DFT results

DD-PBE0 on HSE06 geometries gives a complex of an arsenic atom occupying a silicon lattice site and a nitrogen atom occupying a carbon lattice site in 4H-SiC (4H polytype, charge +1, spin 1/2, on the hexagonal site of C and the quasi-cubic site of Si, about Cs symmetry, nucleus: C with 3 Si at 1.88 to 1.91 Å and 1 As at 1.92 Å, 1.92 Å from the atom with the most spin, mean of 2 alike) an A_iso(¹³C) of 12.4 MHz, an axial component b of the carbon-13 hyperfine tensor (A∥ = a + 2b) of 5.00 MHz and an atomic spin population (Voronoi partitioning) of 0.051 electrons.